First-principles data

- Ca2Ga2O5 [Pbca], temperature: 300: Boltzmann equation in PBEsol mean κ_L at 300 K (BTE, PBEsol) 2.18 W m-1 K-1, phonon ⟨Γ/ω⟩ at 300 K (PBEsol, BTE) 3.65 %, interband tunnelling share of κ_lat at 300 K (Boltzmann equation, PBEsol functional) 36.88 %
- K2LiGaAs2 [Cmce]: DFT (r2SCAN) ρ 3.41 g/cm3, ΔE vs. competing phases -71 meV per atom, cohesive energy of the solid 2.70 eV atom⁻¹
- rhombohedral Sc₄GeS₃ [R3̄m], (011̄8) slab: DFT (r2SCAN) work function φ 3.27 eV
- orthorhombic titanium selenide TiSe₅ [Cmcm]: r2SCAN+D4 total solar absorptance of a smooth, flat surface 55 %, −ε_1/ε_2 at 633 nm 0.14, reflectance at 633 nm 52 %, difference in %R between polarizations (λ = 633 nm) 37 points
- cubic yttrium thallium nitride Y₆Tl₂N [Fm3̄m]: DFT (r2SCAN) ρ 6.96 g/cm3, ΔE vs. competing phases 78 meV per atom, cohesive energy of the solid 4.42 eV atom⁻¹, density of states at the Fermi level 0.67 per eV per atom
- Mg2ZnS3 [Cmc21], temperature: 300, mass of: Zn, mass: 24.3: Boltzmann equation in the hybrid HSE06, with Zn's mass set to 24.3 ⟨κ_l⟩ (300 K, BTE, HSE06, one element assigned a different mass) 28.58 W m-1 K-1, maximum directional κ_lat at T = 300 K from the phonon BTE with HSE06 force constants and an artificial mass for one element 29.46 W m-1 K-1, smallest eigenvalue of κ_lat (HSE06, phonon BTE, T = 300 K, one element's mass altered) 26.98 W m-1 K-1, lattice thermal conductivity anisotropy ratio κ_max/κ_min at 300 K (BTE, HSE06, one element's mass changed) 1.09, average isotopically pure lattice thermal conductivity at 300 K (BTE, HSE06, atomic mass of one element changed) 29.91 W m-1 K-1, mean frequency-normalised phonon broadening at 300 K from HSE06 Boltzmann transport with one element's atomic mass artificially changed 0.70 %
- Ba2ZnGe2OS6 [P-421m]: r2SCAN+rVV10 calculated VBM–CBM gap 2.64 eV
- MnP-type zirconium monotelluride [Pnma]: r2SCAN, intrinsic part, bands filled at 300 K r2SCAN spin Hall conductivity with spin polarization parallel to the spin current 47 ħ/e S/cm, spin-Hall conductivity (SHC) at the r²SCAN level -67 ħ/e S/cm
- orthorhombic yttrium germanide Y₂Ge [Pnma]: r2SCAN+rVV10 ρ 5.39 g/cm3, ΔE vs. competing phases 64 meV per atom, cohesive energy of the solid 5.04 eV atom⁻¹, density of states at the Fermi level 0.37 per eV per atom
- ε-bismuth(III) oxide: HSE06 with independent particles, at long wavelengths long-wavelength birefringence in the independent-particle approximation with HSE06 bands 0.108, n(0) (HSE06, IPA) 2.18 [measured: Bi2O3 (P21/c): refractive index = 2.45 (at 589 nm)]
- β-aluminum titanate: r2SCAN, quasi-harmonic to first order average linear CTE at 300 K (r2SCAN) 7.0 ×10⁻⁶ K⁻¹, r2SCAN average linear TEC in the range 300–1000 K 8.8 ×10⁻⁶ K⁻¹, average Grüneisen parameter at 300 K (r2SCAN) 1.47, (∂P/∂T)_V at 300 K (r2SCAN) 4.05 MPa/K [measured: linear thermal expansion coefficient = 1 10⁻⁶/K (303 to 873 K, technical ceramic, not fully dense)]
- monoclinic strontium lanthanum oxide Sr₃La₄O₉ [Cc]: hybrid DFT (HSE06) calculated direct gap E_g^dir 5.36 eV, calculated electronic band gap E_g with SOC included 5.33 eV, ρ 6.14 g/cm3, ΔE vs. competing phases 59 meV per atom
- monoclinic Fe₇Si₄O₁₆ [P2₁/c]: r2SCAN+U net magnetic moment μ 0.00 Bohr magnetons per atom
- rhombohedral nickel gallium germanide Ni₄Ga₃Ge [R3]: DFT (r2SCAN) volume 12.3 Å³ per atom
- monoclinic lanthanum silver telluride LaAgTe₂ [P2₁/c], (111̄) slab: DFT (r2SCAN) E_vac − E_VBM 5.24 eV
- stannite Cu₂CdSiTe₄ [I4̄2m]: strained cells' levels (r2SCAN, without spin-orbit coupling) valence-band deformation potential 2.2 eV
- orthorhombic intermetallic Sr₂Ni₅Zn₅ [Pmmm]: DFT (r2SCAN) net magnetic moment μ 0.00 Bohr magnetons per atom
- tetragonal copper indium aluminum sulfide Cu₂InAlS₄ [I4̄]: PBEsol, with HSE06's band energies relative contribution of acoustic modes to the resistivity of holes, to the nearest 5% 15 %, τ_m (holes) 23 fs, c-axis hole mobility (tetragonal, trigonal or hexagonal crystal) 31 cm2/V·s, hole mobility μ_h along the most favorable axis, calculated with full matrix elements 31 cm2/V·s, absolute value of the Seebeck coefficient S at p = 10¹⁸ cm⁻³ (p-type, same model) 600 uV/K, hole density-of-states effective mass (HSE06 bands) 2.31 m_e
- Na12LiTl6 [R-3]: r2SCAN+rVV10 E_f -0.11 eV atom⁻¹
- CsCuZrSe3 [Cmcm]: DFT (r2SCAN) ρ 5.36 g/cm3, ΔE vs. competing phases -76 meV per atom, cohesive energy of the solid 4.32 eV atom⁻¹
- hexagonal dinickel phosphide: DFT (r2SCAN) shear modulus 44 GPa, Young's modulus E 122 GPa
- Ca5GeSi2 [I4/mcm], wavelength: 555, thickness: 200: DFT (PBEsol) CIELAB yellow-blue coordinate b* 4, C* 4, total solar absorptance of a smooth, flat surface 52 %, visible light transmittance of a film 200 nm thick 0.00 %, energy width of the hyperbolic regime 0.00 eV, difference in %R between polarizations (λ = 555 nm) 0 points
- orthorhombic intermetallic MnFe₄ [Fmmm]: DFT (r2SCAN) shear modulus 47 GPa, Young's modulus E 123 GPa
- InSiS3 [R-3]: r2SCAN+rVV10 calculated direct gap E_g^dir 2.31 eV
- tetragonal strontium copper oxide SrCu₂O₂ [I4₁/amd]: r2SCANh calculated VBM–CBM gap 2.91 eV [measured: band gap = 3.3 eV (tetragonal, direct)]
- tetragonal indium aluminum antimonide InAlSb₂ [P4̄m2]: hybrid DFT (HSE06) calculated VBM–CBM gap 1.20 eV
- monoclinic manganese vanadium oxide Mn₅V₄O₁₂ [C2/c]: r2SCAN+U volume 11.3 Å³ per atom
- cubic double perovskite strontium aluminum tantalate: hybrid DFT (HSE06) E_f -3.17 eV atom⁻¹
- tetragonal copper magnesium tin selenide (Cu₂MgSnSe₄) [I4̄], bands: hse06, direction: fastest, kelvin: 300, field: 100, length: 50, height: 0.7: ensemble Monte Carlo (on r2SCAN's valleys corrected by HSE06, with an input set by hand) (remark: with an input chosen by hand) maximum electron drift velocity 1.50 10⁷ cm/s, E-field to attain 90% of max. electron velocity 9.2 kV/cm, electric field at peak electron drift velocity 13 kV/cm, (v_peak − v_d(2E_peak))/v_peak for electrons 25 %, electron drift velocity at 100 kV/cm 0.61 10⁷ cm/s, average electron energy at 100 kV/cm 0.742 eV
- orthorhombic hafnium zirconium cobalt silicide Hf₂ZrCo₂Si₃ [Cmcm]: DFT (r2SCAN) ρ 8.89 g/cm3, ΔE vs. competing phases 19 meV per atom, cohesive energy of the solid 6.06 eV atom⁻¹, density of states at the Fermi level 0.52 per eV per atom
- orthorhombic cobalt dititanate (CoTi₂O₅) [Cmcm]: Boltzmann equation in r2SCAN+U proportion of κ_lat due to intermode phonon tunnelling at 300 K (Boltzmann transport, r²SCAN+U) 8.00 %, average phonon linewidth-to-frequency ratio at 300 K from the Boltzmann transport equation with r2SCAN+U 3.00 %
- orthorhombic CFC-12 (CCl₂F₂) [Fdd2], (131) slab: r2SCAN+rVV10 specific surface energy 0.09 J/m^2